rhombohedral ordered Ge0.125Si0.875 [R3m] by r2SCAN → unit-cell edge length a 3.867 Å, length of lattice vector c 75.76 Å
tetragonal La2Rh3AuGa4 [P-4m2] by r2SCAN → unit-cell edge length a 4.317 Å, length of lattice vector c 10.35 Å